crystal  space group  theory  volume [A^3/atom]
CsNaO  P4/nmm  r2SCAN+rVV10  20.4